MnV2O6 (manganese(II) metavanadate) (space group #15), for T = 600 K; r2SCAN+U; 50% quantile of the κ_L-weighted phonon frequency distribution for a 100 nm grain size: 104 cm⁻¹; 90% quantile of the κ_L-weighted phonon frequency distribution for a 100 nm grain size: 757 cm⁻¹
SrIn2P2 (space group #194), for T = 300 K; r2SCAN+rVV10; 50% quantile of the κ_L-weighted phonon frequency distribution for a 100 nm grain size: 70 cm⁻¹; 90% quantile of the κ_L-weighted phonon frequency distribution for a 100 nm grain size: 130 cm⁻¹
AgMgRhF6 (space group P-31c), at 300 K; r2SCAN meta-GGA; 50% quantile of the κ_L-weighted phonon frequency distribution for a 100 nm grain size: 55 cm⁻¹; 90% quantile of the κ_L-weighted phonon frequency distribution for a 100 nm grain size: 218 cm⁻¹
double perovskite La2MgGeO6, for T = 300 K; r2SCAN meta-GGA; 50% quantile of the κ_L-weighted phonon frequency distribution for a 100 nm grain size: 97 cm⁻¹; 90% quantile of the κ_L-weighted phonon frequency distribution for a 100 nm grain size: 492 cm⁻¹
Sr3Mn2O6 (space group I4/mmm), at 600 K; r2SCAN+U; 50% quantile of the κ_L-weighted phonon frequency distribution for a 100 nm grain size: 96 cm⁻¹; 90% quantile of the κ_L-weighted phonon frequency distribution for a 100 nm grain size: 358 cm⁻¹
perovskite potassium zinc trifluoride, for T = 300 K; r2SCAN meta-GGA; 50% quantile of the κ_L-weighted phonon frequency distribution for a 100 nm grain size: 104 cm⁻¹; 90% quantile of the κ_L-weighted phonon frequency distribution for a 100 nm grain size: 271 cm⁻¹
CaGa2Te4 (space group #66), for T = 300 K; r2SCAN+rVV10; 50% quantile of the κ_L-weighted phonon frequency distribution for a 100 nm grain size: 40 cm⁻¹; 90% quantile of the κ_L-weighted phonon frequency distribution for a 100 nm grain size: 109 cm⁻¹
NiPS3 (nickel hexathiohypodiphosphate) (space group #12), for T = 600 K; r2SCAN+rVV10; 50% quantile of the κ_L-weighted phonon frequency distribution for a 100 nm grain size: 69 cm⁻¹; 90% quantile of the κ_L-weighted phonon frequency distribution for a 100 nm grain size: 128 cm⁻¹
Er3CrS6 (space group #58), for T = 600 K; r2SCAN meta-GGA; 50% quantile of the κ_L-weighted phonon frequency distribution for a 100 nm grain size: 63 cm⁻¹; 90% quantile of the κ_L-weighted phonon frequency distribution for a 100 nm grain size: 163 cm⁻¹
ZrAuIn (space group F-43m), at 300 K; r2SCAN meta-GGA; 50% quantile of the κ_L-weighted phonon frequency distribution for a 100 nm grain size: 73 cm⁻¹; 90% quantile of the κ_L-weighted phonon frequency distribution for a 100 nm grain size: 140 cm⁻¹
Mg3TeO6 (magnesium orthotellurate) (space group #148), for T = 600 K; r2SCAN meta-GGA; 50% quantile of the κ_L-weighted phonon frequency distribution for a 100 nm grain size: 94 cm⁻¹; 90% quantile of the κ_L-weighted phonon frequency distribution for a 100 nm grain size: 263 cm⁻¹
ZnCoP2O7 (space group #14), for T = 300 K; r2SCAN+U; 50% quantile of the κ_L-weighted phonon frequency distribution for a 100 nm grain size: 69 cm⁻¹; 90% quantile of the κ_L-weighted phonon frequency distribution for a 100 nm grain size: 199 cm⁻¹